Computed values

At the SevenNet-l3i5 (machine-learned potential) level, a (101)-oriented AlPb<sub>2</sub>Ti<sub>5</sub> surface [I4/mcm] (t<sub>film</sub> = 11.6 Å) shows a surface energy per unit area of 1.09 J/m².

At the DFT-r2SCAN level, Cs<sub>2</sub>F<sub>4</sub>O<sub>2</sub>Te [C2/m] (remark: doubtful) shows a m<sub>h</sub>* (harmonic average over directions) of 3.705 m_0.